First-principles data

Task: estimate the DFT-r2SCAN result for Zr3O3N2 (space group P-1).
Answer: bulk modulus B0 170 GPa